First-principles data

ordered Mg₀.₇₅Cd₀.₂₅Te (P4̄3m, no. 215) / PBE / lattice constant a 6.535 Å
ordered Hf₀.₅Zr₀.₅S₂ (P3̄m1, no. 164) / PBE+D3(BJ) / lattice constant a 3.625 Å / lattice constant c 11.48 Å